PBE predicts that P substituting for S in a sheet of WSSe (1 in 12) has a theoretical maximum gap around the Fermi energy of 1.534 eV and a theoretical energy separation between the highest filled and lowest empty states of 0.130 eV.